{"formula": "trigonal CsO4RbSe", "sg": "P3m1, #156", "xc": "r²SCAN", "volumetric mass density [g/cm3]": 4.09, "E_compound − E_competing phases [meV per atom]": 14, "crystal binding energy relative to isolated atoms [eV per atom]": 3.73}
{"formula": "orthorhombic FNbO3Sr", "sg": "Cmc21, #36", "xc": "GGA-PBEsol", "mean atomic volume [Å^3/atom]": 14.2}
{"formula": "orthorhombic lithium disilicate (Li2Si2O5)", "sg": "Ccc2, #37", "xc": "r²SCAN", "magnetic moment [μ_B/atom]": 0.00}
{"formula": "PdAuSb2", "sg": "P-3m1", "xc": "r²SCAN", "calculated energy band gap [eV]": 0.00}